Ag2HgSiSeTe3 (Cm, monoclinic) was studied in r²SCAN, where its mean electron effective mass equals 0.11 electron masses. Within DFT-LDA, ZrMoW4 (F-43m, cubic) is found to have a density of states within about 0.2 eV of the Fermi level of 1.192 states/eV per atom. ScPtPdIn (F-43m, cubic) (-1.2% biaxial strain in the (111) plane) was studied in MACE-MPA-0 (machine-learned potential) (remark: without LO-TO splitting), where its highest zone-center phonon frequency equals 196 cm⁻¹. CsCa4P2As (P4/mmm) was studied in PET-MAD-S 1.6 (machine-learned potential), where its lowest optical phonon at the zone centre (negative if imaginary) equals 14.84 cm⁻¹. W2V2CN3 (Pm, monoclinic) was studied in GGA-PBEsol, where its elastic Debye temperature equals 522.6 K. Within GGA-PBEsol, Ti4AsSbBi2 (P2/m) is found to have a formation energy of -0.38 eV per atom. Within PET-OMat-S (machine-learned potential), SrMgZn2Si2 (P-3m1, trigonal) is found to have a bulk modulus of 52 GPa. Within r²SCAN, Ti6Rh2MnCo3 (I4mm, tetragonal) is found to have a net magnetic moment of 0.29 μB per atom. Within HSE06+D3(BJ), ordered ReS1.5Te0.5 (Pm, monoclinic) (remark: doubtful) is found to have a calculated band gap of 0.40 eV. Within DFT-LDA, Be2SnGeP2As2 (C2) is found to have a transverse speed of sound in a polycrystal of 3.420 km/s and an elastic Debye temperature of 420.8 K. Within r²SCAN+D3(BJ)-ATM, LiNbO3-type zinc tin trioxide (R3c, rhombohedral) (+3% biaxial strain in the (11-20) plane) is found to have an energy relative to the unstrained cell of 18.37 meV/atom and a mean in-plane stress, positive in tension of 8.423 GPa. Within MACE-MPA-0 (machine-learned potential), MgYTeSe (Cm, monoclinic) is found to have a highest zone-centre vibration of the computed cell of 187.2 cm⁻¹.